YGaGe in I41md by r²SCAN -> CIE 1976 lightness 78, CIELAB a* 0.00, CIE b* 6, colour coordinate C* (CIELAB) 6
ZrAu6Zn in C2/m by r²SCAN -> CIE 1976 lightness 80, CIELAB a* 2, CIE b* 0.00, colour coordinate C* (CIELAB) 2
Ag₃MgSc in Cmcm, no. 63 by r²SCAN -> CIE 1976 lightness 78, CIELAB a* 1, CIE b* 7, colour coordinate C* (CIELAB) 7
SnLaSr in P6₃/mmc, no. 194 by r²SCAN -> CIE 1976 lightness 76, CIELAB a* -2, CIE b* 3, colour coordinate C* (CIELAB) 4
Ga₃ZnNi₄ in P4/mmm, no. 123 by r²SCAN -> CIE 1976 lightness 70, CIELAB a* 4, CIE b* 2, colour coordinate C* (CIELAB) 4
Zn₄Au₂Cu in R-3m, no. 166 by r²SCAN -> CIE 1976 lightness 94, CIELAB a* -8, CIE b* 22, colour coordinate C* (CIELAB) 23
anti-ThCr2Si2-type BiLa₂O₂ by r²SCAN -> CIE 1976 lightness 45, CIELAB a* 27, CIE b* -11, colour coordinate C* (CIELAB) 29
LaYRh2 in Amm2 by r²SCAN -> CIE 1976 lightness 81, CIELAB a* 0.00, CIE b* 3, colour coordinate C* (CIELAB) 3
Zr2PdZn in P4/mmm by r²SCAN -> CIE 1976 lightness 80, CIELAB a* -2, CIE b* 10, colour coordinate C* (CIELAB) 11
La3CSb in P63/mmc by r2SCAN+rVV10 -> CIE 1976 lightness 68, CIELAB a* -1, CIE b* -3, colour coordinate C* (CIELAB) 3
Ag₃Ba in Pnma, no. 62 by r²SCAN -> CIE 1976 lightness 81, CIELAB a* 0.00, CIE b* 3, colour coordinate C* (CIELAB) 3
AlTa₄C₂S in P-6m2, no. 187 by r²SCAN -> CIE 1976 lightness 77, CIELAB a* 6, CIE b* 8, colour coordinate C* (CIELAB) 10
IrMgLa₂O₆ in R-3, no. 148 by r²SCAN -> CIE 1976 lightness 50, CIELAB a* -3, CIE b* -1, colour coordinate C* (CIELAB) 3
TiTaFeRu in F-43m by r²SCAN -> CIE 1976 lightness 81, CIELAB a* -2, CIE b* 1, colour coordinate C* (CIELAB) 3
AuCu₅Pd₆ in Cmmm, no. 65 by r²SCAN -> CIE 1976 lightness 82, CIELAB a* 1, CIE b* 4, colour coordinate C* (CIELAB) 4
Sr3CaAu6Sn4 in R-3m by r²SCAN -> CIE 1976 lightness 80, CIELAB a* 1, CIE b* 0.00, colour coordinate C* (CIELAB) 1